DFT results

Crystal & System & Method & Remark & Indium-115 isotropic HFC constant [MHz] & Axial hyperfine parameter b for indium-115 (with A∥ = a + 2b) [MHz] \\
\hline
ZB indium monophosphide & Cd$_{In}$–C$_{P}$ pair, charge -1, spin 1/2, about C3v symmetry, nucleus: In with 1 C at 2.23 Å and 3 P at 2.59 to 2.61 Å, 2.23 Å from the atom with the most spin, mean of 3 alike & r2SCAN on HSE06 geometries & the isotropic part lacks core polarization; in a test radical the isotropic part was over 25% off the all-electron value & -152 & -3.84 \\